First-principles data

r²SCAN with HSE06 band edges gives Cu vacancy in Y3CuGeS7 in P63 (in the growth that favours it most) a defect formation energy at mid-gap of -0.17 eV.
r²SCAN with HSE06 band edges gives a substitutional Ni impurity at the Cu site (NiCu) in Cu$_3$PSe$_2$S$_2$ in Pmn2$_1$, orthorhombic (site 4b at 0.25 0.34 0.46) (remark: further charges may be stable) an unpaired-spin count for q = 0 of 1 and an unpaired-spin count for q = -1 of 0.00.
r²SCAN+rVV10 on a learned potential's paths predicts that V$_{\mathrm{Bi}}$ migration in Bi$_2$OS$_2$ in P4/nmm, tetragonal (ion charge: 3, path: the easiest) has a migration energy of 0.67 eV.
r²SCAN with HSE06 band edges predicts that a substitutional S impurity at the F site (SF) in Ba$_2$InO$_3$F in P4/nmm, tetragonal (remark: further charges may be stable) has a (0/-) thermodynamic transition level above the valence band edge of 0.63 eV and a (0/-) thermodynamic transition level below the conduction band edge of 2.99 eV.
r²SCAN+rVV10 with HSE06 band edges gives a substitutional Sb impurity at the Te site (SbTe) in RhGeTe$_3$ in R$\bar{3}$, rhombohedral a (0/-) thermodynamic transition level above the valence band edge of 0.08 eV and a (0/-) thermodynamic transition level below the conduction band edge of 0.52 eV.
r²SCAN gives a (110) slab of Ta$_2$NbO$_7$F in Cmmm, orthorhombic (outermost layer a half layer of F, subsurface O) a displacement of surface fluorine atoms away from the middle of the slab of 0.51 Å.
r²SCAN+rVV10 predicts that the platinum selenide PtSe$_2$ in R$\bar{3}$m, rhombohedral has an energy above the convex hull of 5 meV per atom, a cohesive energy of 4.28 eV per atom, a density ρ of 8.89 g/cm^3 and a heat of formation with spin-orbit effects included of -0.430 eV per atom. When PtSe2 (P-3m1) is measured, the density is 9.53 g/cm³.
r²SCAN with HSE06 band edges gives a substitutional C impurity at the As site (CAs) in CdGa$_4$As$_4$Se in R3m, rhombohedral (site 3a at 0 0 0.85) a (0/-) thermodynamic transition level above the valence band edge of 0.04 eV and a (0/-) thermodynamic transition level below the conduction band edge of 1.07 eV.
HSE06 predicts that the (110) surface of MgHg2CdTe4 in I-42m (ending in MgCdTe2 over Hg2Te2, from the bulk band edges) has an electron affinity χ of 4.43 eV.
HSE06 gives a (001) slab of double perovskite NaNd$_2$IrO$_6$ (outermost layer NdO, subsurface NdO, from the bulk band edges) (remark: 4f levels left out) an IP of 4.28 eV.
r²SCAN with HSE06 band edges predicts that O on As's site in chalcopyrite BeSnAs2 in I-42d (in the growth that favours it most) has a defect formation energy ΔH$_D$,q (q = +1, E$_F$ = E$_V$) of 3.78 eV, a defect formation energy ΔH$_D$,q (q = 0, E$_F$ = E$_V$) of 3.81 eV, a defect formation energy ΔH$_D$,q (q = -1, E$_F$ = E$_V$) of 3.90 eV, a defect formation energy ΔH$_D$,q (q = -2, E$_F$ = E$_V$) of 4.88 eV and a defect formation energy ΔH$_D$,q (q = -3, E$_F$ = E$_V$) of 6.24 eV.
r²SCAN+rVV10 gives KGaGe$_2$F$_8$ in P$\bar{1}$, triclinic a volume of 14.8 Å³ per atom.